Compound, System, Functional, Remark, O-N bond length [Å], "Highest harmonic wavenumber of the defect's atoms, with the host held [cm-1]", Bader charge of that O [e], Bader charge of that N [e]
nitrogen substituting for oxygen in amorphous InGaZnO4 with a low density of 5.24 g/cm³, "charge +1, as N bonded to an O, with O bonded to Zn at 1.94 Å, In at 2.15 Å, and N bonded to Zn at 2.04 Å, In at 2.22 Å, In at 2.27 Å", r²SCAN, a learned potential made the glass, 1.509, 772, -0.88, -0.83